First-principles data

formula  space group  method  lowest optical-branch frequency at the BZ center (negative for an imaginary mode) [cm-1]
cobalt nickel boride (CoNiB2)  Amm2  PET-OMat-S (machine-learned potential)  226.8
ordered Cd0.8Zn0.2Te  Imm2  PET-MAD-S 1.6 (machine-learned potential)  27.97
MoTiGe2Si2  F222  SevenNet-0 (machine-learned potential)  90.00
intermetallic CoNiAl  P3m1  EAM (force field)  135.4